Computed values

When the etch step (*O)2SiF2 + COF2(g) → (*O)SiF3 + *OCOF (COF2 breaking the Si-O back bond; once the site has reacted with 1 HF) on a-SiO2 surface at a coverage of 4.1 F nm⁻² (at the Si that starts bonded to F at 1.56, F at 1.57, O at 1.60 and O at 1.60 Å, whose 1.60 Å bond breaks, 1.45 nm² cell) is calculated with r²SCAN+rVV10 (remark: one patch of a glass that a learned potential made; one site of one small amorphous model; the surface is metastable, as it has a lower form; charges from the smooth valence density), the transition-state Bader charge q of the reacting silicon atom is 3.29 e, the transition-state Bader charge q of the reacting oxygen atom is -1.43 e, the transition-state Bader charge q of the reacting carbon atom is 2.25 e and the transition-state Bader charge q of the reacting fluorine atom is -0.69 e.

When Sn-doped tetragonal Hf0.5Zr0.5O2 (P42/nmc) with 6.25% of the cation sites substituted (clamped to the polar phase's (111) plane at +2% biaxial strain, in its own lowest orientation, one quasi-random Hf15Zr15Sn2O64 cell) is calculated with DFT (LDA) (remark: the same calculation in r2SCAN+rVV10 missed its lab check; the tetragonal cell is distorted, and is tetragonal only on average), the tr(ε^S)/3 (static, relative) is 36.7, the static ε^S_33 in the film frame, fourfold axis at ~55° to the film normal is 26.4, the minimum principal value of the static relative permittivity tensor at fixed strain is 18.6, the second-largest principal static permittivity at constant strain is 32.3 and the largest principal static dielectric constant at fixed strain is 59.2.

When Zr(NMe2)4 adsorbed on hydroxylated monoclinic HfO2(001), with 7.6 bridging OH per nm² (coverage 0.95 per nm², intact) is calculated with r²SCAN+rVV10 (remark: at best metastable, as a reacted form is lower in r2SCAN+rVV10), the Q_Bader(adsorbate), net is 0.12 e and the vacuum-level change caused by the adsorbate is -0.67 eV.

We ran PW6B95-D3(BJ)//ωB97X-D3(BJ) on the product complex of the gas-phase abstraction Co(acac)2 + O → Co(CH3C(O)CHC(CH2)O)(acac) + OH (sextet; acac: acetylacetonate) (remark: not checked against measurements) and found that its enthalpy relative to the separated reactants at 298 K is -164.7 kJ mol⁻¹.

When an interstitial Pt atom (Pt_i) in corundum (aluminum(III) oxide) (net spin 1 μB at charge +1 and 0 μB at charge 0) is calculated with DFT-r2SCAN (remark: such energies were too low in their lab check), the vertical photoluminescence energy for electron capture at charge +1 is 2.02 eV, the vertical photoionization energy for electron emission from charge state 0 is 5.80 eV, the vertical emission energy for radiative hole capture at charge state 0 is 1.35 eV and the Franck-Condon photoionization energy for hole release from charge +1 is 5.13 eV.

We ran binary-encounter-Bethe (BEB) theory on G0W0 levels//ωB97X-D3(BJ) on gaseous VO2Br (name: bromodioxovanadium) (remark: not checked against measurements) and found that its 100 eV total electron ionisation (EI) cross-section is 10.2 Å², its 200 eV total electron ionisation (EI) cross-section is 8.42 Å², its 500 eV total electron ionisation (EI) cross-section is 5.15 Å² and its 1000 eV total electron ionisation (EI) cross-section is 3.18 Å².

We ran rev-vdW-DF2 on the reaction AlH(CH3)2* → Al(CH3)2* + H* on Al-terminated RuAl(100) precovered with 1.9 PF3 per nm² (1.07 nm² cell) and found that its TS Al···H distance (bond cleavage) is 3.39 Å, its rigid-slab imaginary frequency at the first-order saddle point, given as a positive number is 244 cm^-1, its net charge on the adsorbate at the saddle point (Bader partitioning) is -0.29 e and its ΔE_ZPE‡ for the forward reaction is -0.09 eV.

We ran HSE06-D3(BJ)//r²SCAN+rVV10 on the reaction H2O(g) + C2H5* → OH* + C2H6(g) (exchange with a surface group; the molecule's H atom bonds to the surface group's C atom, and the rest of the molecule stays on the surface) at a surface Ga atom on otherwise adsorbate-free GaN(11-20) surface (a neighbouring N bears H, 1.14 nm² cell) (remark: not checked against measurements) and found that its adsorption energy of the reactant before it reacts (negative values mean binding) is -1.48 eV, its overall reaction energy, from separated reactants to separated products is -0.05 eV, its ΔE_rxn from the separated reactants to the separated products, at the most favourable site found is -0.85 eV, its reaction energy to the adsorbed product state, referenced to the separated reactants, before desorption is -0.61 eV and its desorption energy E_des (gaseous product) is 0.56 eV.